Computed values

NaCaMnCl₅ (sodium calcium manganese chloride) [C2/c] / r2SCAN+U+rVV10 / maximum spin moment within an atomic sphere: 4.33 μB
V$_{2}$Pd$_{3}$ [I4/mmm, #139] / DFT (r2SCAN) / maximum spin moment within an atomic sphere: 1.72 μB